Simulation summary

With r²SCAN, we obtain for the Ag interstitial in baddeleyite-type HfO2 (net magnetization 1 μB (q = +2), 0 μB (q = +1)) (remark: the host also self-traps holes; such energies were too low in their lab check) a vertical hole photoionization energy of the defect in charge state +2 of 2.28 eV.